Simulation summary

With GGA-PBEsol, we obtain for SnGeO4 [I41md] (+1.5% biaxial strain in the (001) plane) a hole effective mass (harmonic mean over directions) of 1.399 m_0, an energy relative to the unstrained structure of 4.009 meV/atom and a ⟨σ∥⟩ (tension positive) of 4.214 GPa.

With rev-vdW-DF2, we obtain for SnHfO₃ [R-3] (under biaxial strain of -4.5% in the (0001) plane) a hole effective mass (harmonic mean over directions) of 0.501 m_0, an energy relative to the unstrained structure of 47.22 meV/atom and a ⟨σ∥⟩ (tension positive) of -9.925 GPa.

Calculations on calcium zirconate (CaZrO₃) [Pnma] (using the CrZrO₃ cell parameters) with GGA-PBEsol yield a hole effective mass (harmonic mean over directions) of 1.808 m_0.

Calculations on W₂SeTe₃ [Imm2] with rev-vdW-DF2 (remark: doubtful) yield a hole effective mass (harmonic mean over directions) of 0.538 m_0.